Task: estimate the DFT-r2SCAN result for Cu2IrGa in P4/mmm, tetragonal.
Answer: total magnetic moment per atom 0.00 μB per atom